First-principles data

reaction intermediate of RhCl3 + H2 → RhH2Cl3 (oxidative addition, gas phase), singlet, with both the old and the new bonds
functional: r2SCAN-D4//ωB97X-D3(BJ)
remark: not checked against measurements; a ground state's spin is unsure
enthalpy at 298 K relative to the separated reactants: -33.4 kJ/mol

InHCl2···BH2Cl product complex formed by gas-phase ligand exchange between InCl3 and BH3, singlet
functional: ωB97M-V//ωB97X-D3(BJ)
remark: not checked against measurements
enthalpy at 298 K relative to the separated reactants: -80.0 kJ/mol

prereaction complex in the gas-phase formation of Mo(NHSi(OSiH3)3)(OH)F4 from MoOF4 and Si(NH2)(OSiH3)3, singlet; second reactant: a molecular model of an amino group on oxide; surface modeled: silicon oxynitride
functional: ωB97M-V//ωB97X-D3(BJ)
remark: not checked against measurements
enthalpy at 298 K relative to the separated reactants: -56.5 kJ/mol

encounter complex for gas-phase conversion of CuCl and AlH(CH3)2 into CuH and Al(CH3)2Cl by ligand exchange, singlet
functional: ωB97M-V//ωB97X-D3(BJ)
remark: not checked against measurements
enthalpy at 298 K relative to the separated reactants: -147.0 kJ/mol

intermediate of the gas-phase ligand exchange Rh(C2H4)2Cp + Al(CH3)3 → Rh(C2H4)2(CH3) + Al(CH3)2Cp, singlet, with both the old and the new bonds
functional: ωB97M-V//ωB97X-D3(BJ)
remark: not checked against measurements
enthalpy at 298 K relative to the separated reactants: 34.5 kJ/mol

pre-reaction complex of the gas-phase oxidative addition Ru(CH2CHCHCH2)(CO)2 + HI → RuH(CH2CHCHCH2)I(CO)2, singlet
functional: PW6B95-D3(BJ)//ωB97X-D3(BJ)
remark: not checked against measurements
enthalpy at 298 K relative to the separated reactants: -60.3 kJ/mol

intermediate of the gas-phase ligand exchange Mo(CH2CHCH2)Cp(CO)2 + AlCl3 → MoCpCl(CO)2 + Al(CH2CHCH2)Cl2, singlet, with both the old and the new bonds
functional: PBE0-D3(BJ)//ωB97X-D3(BJ)
remark: not checked against measurements
enthalpy at 298 K relative to the separated reactants: -38.6 kJ/mol

the reactant complex of the gas-phase ligand exchange Rh(acac)(cod) + Al(CH3)3 → Rh(CH3)(cod) + Al(acac)(CH3)2, singlet; acac: acetylacetonate, cod: 1,5-cyclooctadiene
functional: PBE0-D3(BJ)//ωB97X-D3(BJ)
remark: not checked against measurements
enthalpy at 298 K relative to the separated reactants: -65.7 kJ/mol

the product complex of the gas-phase ligand exchange Mo(CH2CHCH2)Cp(CO)2 + SiH2Cl2 → MoCpCl(CO)2 + SiH2ClCH2CHCH2, singlet
functional: ωB97M-V//ωB97X-D3(BJ)
remark: not checked against measurements
enthalpy at 298 K relative to the separated reactants: 11.4 kJ/mol

intermediate species in the vapor-phase ligand exchange of TaCl5 with BH3 producing TaHCl4 and BH2Cl, singlet, with both the old and the new bonds
functional: PW6B95-D3(BJ)//ωB97X-D3(BJ)
remark: not checked against measurements
enthalpy at 298 K relative to the separated reactants: -80.5 kJ/mol

the product complex of the gas-phase protolysis MoF6 + N2H4 → Mo(NH2NH)F5 + HF, singlet
functional: r2SCAN-D4//ωB97X-D3(BJ)
remark: not checked against measurements
enthalpy at 298 K relative to the separated reactants: -66.3 kJ/mol

product complex of the gas-phase silylation Al(N(CH3)2)3 + SiH4 → Al(N(CH3)2)2(SiH3) + HN(CH3)2, singlet
functional: PW6B95-D3(BJ)//ωB97X-D3(BJ)
remark: not checked against measurements
enthalpy at 298 K relative to the separated reactants: -32.1 kJ/mol

gas-phase complex formed by MoOF4 and Si(OH)(NH2)3 before they react to give MoO(OSi(NH2)3)F3 with loss of HF, singlet; second reactant: a molecular model of a silanol on nitride; surface modeled: silicon nitride
functional: r2SCAN-D4//ωB97X-D3(BJ)
remark: not checked against measurements
enthalpy at 298 K relative to the separated reactants: -100.2 kJ/mol

reactant complex of the gas-phase reaction Al(CH3CH(CH3)O)(CH3)2 + Si(NH2)4 → Al(CH3CH(CH3)O)(CH3)(NH2) + Si(CH3)(NH2)3, singlet; second reactant: a molecular model of an amino group; surface modeled: silicon nitride
functional: PW6B95-D3(BJ)//ωB97X-D3(BJ)
remark: not checked against measurements
enthalpy at 298 K relative to the separated reactants: -115.1 kJ/mol

intermediate species in the vapor-phase ligand exchange of MoF6 with AlI3 producing MoF5I and AlFI2, singlet, with both the old and the new bonds
functional: PBE0-D3(BJ)//ωB97X-D3(BJ)
remark: not checked against measurements
enthalpy at 298 K relative to the separated reactants: -33.3 kJ/mol

reactant complex of the gas-phase abstraction Ti(N(CH3)2)4 + H → Ti(CH3NCH2)(N(CH3)2)3 + H2, doublet
functional: PW6B95-D3(BJ)//ωB97X-D3(BJ)
remark: not checked against measurements
enthalpy at 298 K relative to the separated reactants: -31.5 kJ/mol